Calculated properties

With OFR2, we obtain for Ag2Au2AsP3O8 (Pm) (remark: doubtful: it includes the strain energy of another functional's geometry) an AgAuP<sub>2</sub>O<sub>4</sub>–AgAuAs<sub>2</sub>O<sub>4</sub> mixing energy (Pm endmembers as reference) of 12.60 meV/atom.